Calculated properties

Task: estimate the r²SCAN+rVV10 with HSE06 band edges result for gadolinium substituting for germanium in ordered GeSe$_{0.875}$S$_{0.125}$ (space group P$\bar{1}$, #2) (site 2i at 0.33 0.73 0.63, in the growth that favours it most) (remark: further charges may be stable).
Answer: defect formation energy of the +1 charge state for EF at the valence band edge 0.66 eV and defect formation energy of the 0 charge state for EF at the valence band edge 2.06 eV